a-SiO₂ slab with 4.1 surface OH per nm², reaction toluidine → C7H8N* + H* (by N-H scission, opening one of the surface's Si-O bonds; toluidine = p-toluidine), 1.45 nm² cell / r²SCAN+rVV10 (remark: one patch of a glass that a learned potential made; the slab has a lower form) / H-O distance at the transition state (a bond that the reaction forms) 1.22 Å / N-Si distance at the transition state (a bond that the reaction forms) 1.84 Å / N-H distance at the transition state (a bond that the reaction breaks) 1.25 Å / O-Si distance at the transition state (a bond that the reaction breaks) 2.24 Å / lower bound on the transition state's imaginary frequency 901 cm-1